Simulation summary

| Crystal | Symmetry | Functional | Free path beyond which half of the heat is carried at 300 K by the Boltzmann equation in HSE06 [nm] | Share of the heat-carrying phonons' scattering that is by four-phonon collisions at 300 K by the Boltzmann equation in HSE06 [%] |
|---|---|---|---|---|
| CuCrO₂ | #194 | HSE06 | 209.7 | 9.8 |
| barium tetragermanate-type BaSi₄O₉ | #150 | HSE06 | 16.8 | 6.5 |